First-principles data

When In5GaSbPAs4 (Pm) is calculated with MACE-MPA-0 (machine-learned potential), the VRH shear modulus G is 21.11 GPa, the Hill-averaged Young's modulus is 55.54 GPa, the maximum zone-centre vibrational frequency of the computational cell is 296.5 cm^-1, the energy relative to the composition-weighted average of In5GaP2As4 and In5GaSb2As4 in their Pm forms is 16.20 meV/atom, the Voigt-Reuss-Hill Poisson ratio ν_VRH is 0.316 and the H_V (empirical estimate) is 3.187 GPa. We ran PET-OMat-S (machine-learned potential) on a neutral vacancy on the sulfur sublattice (site 2 of 3) in TiMoS3Te (#156) (24-atom cell, μ_i = μ_i(pure element)) (remark: doubtful: it includes the strain energy of another functional's geometry) and found that its E_f is 1.21 eV. We ran LAK on a molybdenum-on-titanium substitution in Ti2CN (#166) (Mo doping level: 25%) and found that its DOS near E_F (about ±0.4 eV) is 0.332 states/eV per atom. When an indium-on-cadmium substitution in CdHg2S3 (#156) (1/4 substitution) is calculated with WC (remark: doubtful: it includes the strain energy of another functional's geometry), the energy of substitution is 0.33 eV. When a 2D form of NiClI (#160) (layer count 2) is calculated with PBE+D3(BJ), the energy of cleavage is 0.33 J/m². We ran r2SCAN meta-GGA on a (110)-oriented surface of B2 cesium chloride (t_film = 8.4 Å) and found that its electron affinity χ is 0.59 eV. When a (100)-oriented surface of ScIn2N3 (#36) (t_film = 16.0 Å) is calculated with GGA-PBE, the surface energy σ is 1.28 J/m². We ran DFT-LDA on a (010)-oriented surface of tantalum pentoxide (#65) (t_film = 6.4 Å) and found that its ionisation energy is 5.92 eV. When a (111)-cut slab of MgAg3 (approximately 7 Å thick, with Pb on the outermost Mg sites) is calculated with GGA-PBEsol (remark: doubtful), the DOS near E_F (about ±0.2 eV) is 0.348 states/eV per atom. We ran GGA-PBE on a (100)-oriented surface of WMoSi4 (#65) (t_film = 4.6 Å) and found that its surface energy σ is 2.18 J/m². We ran GGA-PBEsol on a (001) film of LiF (about 10 Å thick, with Ag for the outermost Li) and found that its ionisation energy is 4.81 eV. We ran r2SCAN meta-GGA on the (110) surface of MnCoAl2 (P4/mmm) (4.0 Å film) (remark: doubtful: it includes the strain energy of another functional's geometry) and found that its surface energy σ is 2.01 J/m².